{"compound": "LiTlCl3", "space_group": "Fm-3m", "method": "MACE-MPA-0 (machine-learned potential)", "softest optical mode frequency at q = 0 (negative if unstable) [cm⁻¹]": -173.6}
{"compound": "FePtNi2", "space_group": "Pmmm, orthorhombic", "system": "(001)-plane biaxial strain: +1.6%", "method": "WC", "magnetic moment [μ_B/atom]": 1.1}
{"compound": "GaAs", "space_group": "P6_3/mmc, hexagonal", "method": "rVV10", "D_calc [g/cc]": 4.290, "nearest-neighbor distance averaged over all atoms [Å]": 2.385, "lattice parameter a [Å]": 4.131, "c [Å]": 7.578, "⟨dNN⟩ (As site, 3-fold coordination) [Å]": 2.385, "observed": "GaAs (cubic, F-43m): density = 5307 kg/m³, or 5.307 g/cm³ (single crystal)"}
{"compound": "V2S5", "space_group": "Pmmn, orthorhombic", "system": "P = 1.5 GPa", "method": "revPBE", "calculated energy band gap [eV]": 0.4}
{"compound": "hexagonal Ge2Sb2Te5", "space_group": "P-3m1", "system": "-2% uniaxial strain along [11-20]", "method": "rev-vdW-DF2", "volume [Å^3/atom]": 30}
{"compound": "Y2HfGeO7", "space_group": "Cm, monoclinic", "system": "P = 10 GPa", "method": "r²SCAN+rVV10", "volume [Å^3/atom]": 11}
{"compound": "CO2", "space_group": "P6222", "method": "LDA", "E_f [eV/atom]": -1.0}
{"compound": "Fe6PtNi", "space_group": "P4/mmm, tetragonal", "system": "-1.5% strain along [100], no Poisson relaxation", "method": "PBEsol", "calculated energy band gap [eV]": 0.0}